Computed values

When the Mn4GaAl5 (100) surface (C2/m) (5.9 Å film) is calculated with r²SCAN, the electron work function is 4.35 eV.
When lanthanum on the barium site (site 2 of 4) in Ba7Al13 (P-3m1) (1 in 14) is calculated with r²SCAN, the energy of substitution is -0.68 eV.
We ran GGA-PBEsol on V3B3C (Cmcm) and found that its bulk modulus B0 is 295 GPa.
We ran HISS on a 2D slab of ThOHCl (R-3m) (2 layers) (remark: doubtful) and found that its reciprocal of the direction-averaged inverse hole effective mass is 4.629 m_e.